Crystal & Space group & Case & Method & Remark & Result \\
\hline
beta-gallia & C2/m & gallium-site rhodium, 4i site, CN = 6 (O), mean d = 2.00 Å & DD-RSH-CAM & - & 0–0 transition energy for electron capture starting from charge state +1 3.46 eV; relaxation energy for electron capture in charge state +1 0.84 eV; mean phonon energy of the q → q − 1 electron-capture transition with q = +1 85 meV; lower-bound estimate of the Huang–Rhys parameter S for electron trapping in charge state +1 9.9; classical electron capture barrier for charge state +1 2.04 eV; PL band maximum ħω_max for radiative capture of a CBM electron in charge state +1 2.62 eV \\
alpha-aluminium oxide & R-3c & complex of aluminum-site silicon and a vacancy on the aluminum sublattice, charge +1, spin 3/2, about C3 symmetry, nucleus: Al with 6 O at 1.82 to 2.00 Å, 1.93 Å from the atom with the most spin, mean of 3 alike & DFT-HSE06 & the ground state is unsure; the isotropic part lacks core polarization & smallest-magnitude principal component of A(²⁷Al) -7.33 MHz; intermediate-magnitude principal value of the ²⁷Al hyperfine tensor -8.62 MHz; ²⁷Al principal hyperfine constant Aii (largest in magnitude) -8.79 MHz \\
substrate-free Hf0.5Zr0.5O2 film with a thickness of 2 cation layers, cut parallel to the (001) plane of the polar Pca21 crystal & - & [001] polar axis, layer-by-layer Hf/Zr ordering, in-plane lattice vectors relaxed, as-cut reference areas, adsorbate-free, faces assigned by as-cut polarity & PBEsol on r2SCAN+rVV10 geometries & not checked against measurements; the film left that phase as it relaxed, and what it became depends on the search & slab energy in excess of the bulk crystal divided by the total area of both surfaces 0.742 J/m^2; ΔE vs. bulk monoclinic (P21/c) 668.0 meV per cation; E_vac at the face with positive polarisation charge referenced to E_vac at the face with negative polarisation charge 0.00 eV \\
Al interstitial in hydrogenated amorphous silicon carbonitride (a-SiCN:H, 39 at.% H) & - & averaged over the lowest-energy site in each cell & DFT-r2SCAN & not checked against measurements; the glass is a bond-switching model; charge or spin leaves the guest in some cells & (0/1+) donor level above the valence band 2.42 eV \\
a-SiO2 with an OH site density of 4.1 sites/nm² & - & reaction W(CO)6 → W(CO)5* + CO, 1.45 nm² slab cell, gas phase at 10 Pa & transition-state theory on optB88-vdW//r2SCAN+rVV10 & r2SCAN+rVV10 missed its lab check on sticking probabilities; one patch of a glass that a learned potential made; the slab has a lower form & Arrhenius activation energy of the reaction from the adsorbed state at 250 °C 1.28 eV; log10 of the forward rate constant from the adsorbed state (s⁻¹) at 250 °C 1.0; log10(k_rev/s⁻¹) at 250 °C 8.9; log10 γ (γ = reaction probability per collision) at 250 °C -8.5 \\
non-crystalline SiC hydrogenated to 42 at.% H (cell formula Si40C44H60) & - & one N2 molecule, bottleneck in one glass cell, ring composition 9 Si + 9 C, center-to-nearest-atom distance 1.45 Å in the unperturbed host, shortest contact r(N···H) = 1.95 Å & r2SCAN on r2SCAN+rVV10 geometries & not checked against measurements; the glass is a bond-switching model & percolation barrier for permeation through the glass, measured from the free gas 2.34 eV; percolation barrier for diffusion through the glass, measured from the deepest site 2.00 eV \\
atomic S adsorbed on bare NiSi(010), in the setting Pnma, whose b is the shortest axis & - & θ = 0.89 nm⁻² & vdW-DF2 & not checked against measurements; the thin slab distorts; the surface is metastable, as it has a lower form; a bond of the surface opens & adsorption energy, negative when adsorption is favourable -4.34 eV \\
the aqueous equilibrium [Ru(H2O)6]³⁺ + C2H4NO2⁻ ⇌ [Ru(C2H4NO2)(H2O)4]²⁺ + 2 H2O & - & ligand, in any protonation state: acetohydroxamate & LC-ωPBE-D3(BJ)/SMD//B3LYP-D4 with no outer waters & the same calculation in ωB97M-V/SMD missed its lab check; the method's mean absolute error on like measurements is 8.8 log units & log10 of the association constant at 25 °C 33.1 \\
gas-phase reaction Ti(OiPr)4 + H2 → TiH(OiPr)3 + iPrOH & - & - & ωB97M(2)//PBE0-D3(BJ) & not checked against measurements; the saddle lies below the separated products & single-step enthalpy of the transition state relative to separated reactants at 298 K 143.9 kJ mol⁻¹ \\
interstitial H in a non-crystalline In-Ga-Zn mixed oxide (In:Ga:Zn = 3:2:1 by moles of metal) & - & q = +1, hydroxyl site: O coordinated by In (2.16 Å), In (2.30 Å), In (2.37 Å), next O 2.13 Å away from H & DFT-r2SCAN & a learned potential made the glass; this method's wavenumbers just missed their lab check & O-H stretching vibration wavenumber without anharmonic correction 3519 cm^-1; O–H bond length 0.979 angstrom; Bader charge of the hydrogen atom 0.60 e \\
CNC* dissociation into CN* and C* on Co(0001) & - & - & optB88-vdW//rev-vdW-DF2 & not checked against measurements & reaction energy for separately adsorbed reactants and products -0.69 eV \\
amorphous InGaZnO4 & - & In atom (bonded to 5 O; 3.45 Å from the defect) at an O vacancy (charge +2; the missing O was bonded to 1 Ga and 3 Zn; nearest metals Zn at 2.1 Å, Zn at 2.6 Å, Zn at 2.7 Å, Ga at 2.9 Å and In at 3.5 Å) & LAK on r2SCAN geometries & such values missed their lab check, which had only other elements; a learned potential made the glass; the sign means little, as η is near 1 & C_Q(¹¹⁵In) -95 MHz \\
the gas-phase reaction Al(dmap)I2 → Al(CH3N(CH2)CH2CH(CH3)O)I + HI & - & dmap: 1-dimethylamino-2-propoxide & transition-state theory on CCSD(T)//PBE0-D3(BJ) with Lindemann falloff & the same calculation in ωB97M-V missed its lab check on main-group rates; the saddle lies below the separated products; a bond opens before this saddle, over an unknown barrier & lg(k_upper / s⁻¹) at 300 °C, 100 Pa of N2 -12.4 \\
gas-phase reaction Ge(dmamp)2 + H2O → Ge(OH)(dmamp) + Hdmamp & - & dmamp: 1-dimethylamino-2-methyl-2-propoxo & PBE0-D3(BJ) & - & imaginary frequency of the transition state (absolute value) 774 cm^-1; RTS(O-H) for bond breaking 1.253 angstrom; RTS(Ge-O) for bond breaking 2.119 angstrom; dTS(O-H), forming bond 1.165 angstrom; dTS(Ge-O), forming bond 2.089 angstrom \\
gaseous SeO2(OH)2 & - & name: dihydroxodioxoselenium & binary-encounter-Bethe (BEB) theory on Hartree-Fock orbitals with an ωB97M-V threshold & not checked against measurements & σ_ion (total, electron impact, 200 eV) 7.31 Å²; σ_ion (total, electron impact, 500 eV) 4.64 Å²; σ_ion (total, electron impact, 1000 eV) 2.90 Å² \\
the Σ17 (334)[1-10] symmetric tilt grain boundary in CsCl-type RuAl & - & - & r2SCAN + Landauer transport & this method missed its lab check on pure metals' clean boundaries & area-normalized resistance 0.942 fΩ m²; electron reflection coefficient R (mean) 56.6 %; area-normalised Landauer conductance, G/A 0.6008 ×10¹⁵ S/m² \\
the gas-phase dissociative electron attachment e⁻ + In(Me-amd) → In + Me-amd⁻ & - & Me-amd: N,N'-dimethylacetamidinato & ωB97M-V//ωB97X-D3(BJ) & not checked against measurements & thermodynamic threshold (T = 0 K) 1.53 eV \\
gaseous NHF & - & name: fluorohydridonitrogen & ωB97M-V//ωB97X-D3(BJ) & - & N 2p character of the orbital vacated on vertical ionization 79 %; F 2p character of the orbital vacated on vertical ionization 20 %; r_rms (ionized orbital, vertical ionization) 1.0 angstrom \\
H⁻ production by DEA to gas-phase HfH2F with HfHF as the neutral fragment & - & - & PBE0-D3(BJ)//ωB97X-D3(BJ) & not checked against measurements; a structure keeps a stray imaginary mode & thermodynamic threshold (T = 0 K) 2.58 eV \\
HfO2, polar orthorhombic phase (Pca21) & - & (011) thin film, +2% biaxial misfit strain, collective polarization reversal with the roles of the polar and spacer layers interchanged & DFT-PBEsol & the same calculation in r2SCAN+rVV10 missed its lab check; real films switch at far lower fields & intrinsic coercive field for forward switching, from the steepest slope of the energy path 13.1 MV/cm; intrinsic coercive field from the maximum slope of the switching path, backward 13.2 MV/cm \\
aluminum in place of iridium at an asymmetric 52.2° Σ75 (3 -4 0)/(2 -11 10) grain boundary in IrAl with the CsCl structure & - & energetically preferred among the arrangements tried, N_antisite/A = 2.98 nm⁻² & PBEsol with spin–orbit coupling + Landauer transport & the same calculation in r2SCAN missed its lab check on pure metals' clean boundaries; a lower structure may exist; may not be converged & area-normalized resistance 9.42 fΩ m²; mean electron reflection probability for incidence from the (3 -4 0) grain 74.1 %; mean electron reflection probability for incidence from the (2 -11 10) grain 74.4 %; area-normalised Landauer conductance, G/A 0.07883 ×10¹⁵ S/m² \\
Ti in place of one Si atom 2.8 Å below the Si/Ti-terminated C54-TiSi2(131) surface & - & a < b < c setting & r2SCAN+rVV10 on rescaled rev-vdW-DF2 geometries & the same calculation in rev-vdW-DF2 missed its lab check on pure metals & substitution energy of Ti for Si relative to bulk Ti and bulk Si 0.52 eV; segregation energy relative to the equivalent site 4.6 Å below the surface (negative if this site is favored) -0.31 eV \\
H-terminated Ge(001)-(2×1) except at the reaction site & - & reaction BH3(g) → BH2* + H* (dissociative adsorption; BH2 goes to the Sn atom and H to the Ge atom) at the two atoms of one dimer (bare Ge and bare Sn), lateral cell area of 2.56 nm² & rev-vdW-DF2//r2SCAN+rVV10 & not checked against measurements & energy of adsorption before reaction, with negative values for bound states -1.06 eV; reaction energy relative to the separated reactants -1.12 eV \\
anatase TiO2 with 1 Y for Ti and 1 V for Ti in 8 formula units & - & lowest arrangement found, stress-free, space group Cmm2, the ideal anatase cell's axes a ≤ b & DFT (LDA) & not checked against measurements; functionals give different space groups; includes local shifts around the defects & mean Ti polar displacement ⟨ua⟩ 0.000 angstrom; b component of the average Ti polar displacement 0.000 angstrom; polar displacement parallel to c averaged over titanium sites 0.004 angstrom \\
bare (0001) face of ruthenium & - & reaction [C2H5O]* + HfCp(NMe2)3 → NMe2* + [C2H5O]Hf(C5H5)(NMe2)2 (HfCp(NMe2)3 = (cyclopentadienyl)tris(dimethylamido)hafnium) at a full inhibitor layer of ethanol (bound by EtOH → C2H5O* + ½ H2; 5.7 per nm²), less one molecule per cell,, slab cell with a surface area of 1.57 nm² & r2SCAN+rVV10 & not checked against measurements; from a constrained structure, not a true saddle; the products lie above the transition state & apparent barrier (transition state vs. separated reactants) 0.08 eV \\
dimerized Si0.5Ge0.5(100) (2×1) with one Cl adsorbed on every dimer atom & - & recoil ejection of GeCl from the surface, kick 25° from the outward normal at a random open azimuth to the group GeCl as a whole, which has 2 Ge-Ge and 1 Ge-Si bonds to the surface and whose Ge lies 2.05 Å below the highest atom, 1.22 nm² cell at 0 K, one trajectory after a recoil of 7.157 eV & r2SCAN molecular dynamics & - & F_restoring on GeCl at t = 184.56 fs 0.33 eV/Å; F_restoring on GeCl at t = 228.28 fs 0.23 eV/Å; F_restoring on GeCl at t = 272 fs 0.10 eV/Å; F_restoring on GeCl at t = 315.72 fs 0.10 eV/Å \\
gas-phase ion-pair formation e⁻ + BMe2(NHMe) → BMe(NHMe)⁺ + CH3⁻ + e⁻ & - & - & PBE0-D3(BJ)//ωB97X-D3(BJ) & not checked against measurements & thermodynamic threshold (T = 0 K) 10.29 eV \\
polar orthorhombic (Pca21) Hf0.5Zr0.5O2 with Si on 6.25% of the cation sites & - & (111) film at -1% biaxial strain, one quasi-random Hf15Zr15Si2O64 cell, single domain, axis 1 the long one and 3 along the polarization as counted from fluorite & DFT-r2SCAN & not checked against measurements & second-order elastic constant C11 280 GPa; second-order elastic constant C22 389 GPa; second-order elastic constant C33 376 GPa; second-order elastic constant C23 140 GPa; second-order elastic constant C13 80 GPa; second-order elastic constant C12 123 GPa \\
gas-phase dissociative electron attachment e⁻ + MePO3H2 → PO(OH)2⁻ + CH3 & - & parent molecule: methylphosphonic acid & PBE0-D3(BJ)//ωB97X-D3(BJ) & not checked against measurements & thermodynamic threshold (T = 0 K) 1.64 eV \\
2L InSe (parallel, AbbA BccB → AbbA CaaC midpoint) & - & -4% in-plane biaxial strain, sites labeled bottom to top, uppercase for anions and lowercase for cations & optB86b-vdW & not checked against measurements; sensitive to the choice of valence shells & stacking energy relative to AbbA BccB 15.32 meV per unit cell; interlayer gap Δz between the interfacial atomic planes 3.205 angstrom \\
an isolated pair of neutral Sn and Pb atoms & - & lowest electronic state found, spin-unrestricted & scalar-relativistic Hartree-Fock & unlike r2SCAN's & net unpaired electron count at an internuclear distance of 0.5 Å 2; net unpaired electron count at an internuclear distance of 0.6 Å 6; net unpaired electron count at an internuclear distance of 2 Å 2 \\
bare (110) face of tungsten & - & reaction HfCl4 → HfCl3* + Cl* at a full inhibitor layer of butyl(dimethylamino)dimethylsilane (bound by SiMe2(nBu)(NMe2) → SiC8H20N* + ½ H2; 2.0 per nm²), less one molecule per cell,, slab cell with a surface area of 1.48 nm² & r2SCAN+rVV10 & not checked against measurements; the top may be a constrained point on the way into the layer & apparent barrier (transition state vs. separated reactants) -0.55 eV; ETS(inhibited) − ETS(uninhibited), each at its best site 2.47 eV \\